Task: estimate the r2SCAN+rVV10//rev-vdW-DF2 result for the dissociation of adsorbed CCHCCHCH(C)O into adsorbed CCHCCCH(C)O and H on Ru(10-15) (remark: the same calculation in rev-vdW-DF2 missed its lab check).
Answer: activation barrier from the adsorbed reactant 0.88 eV

Q: What does RPBE//rev-vdW-DF2 give for the dissociation of adsorbed N2H4 into adsorbed NH2NH and H on Mo(110)?
A: The activation barrier from the adsorbed reactant is 0.69 eV and the energy of the transition state relative to the gas-phase reactant is -0.22 eV.